Compound; Symmetry; Method; Volume [Å³ per atom]
Ag4AlGa; Pmc21; DFT (r2SCAN); 17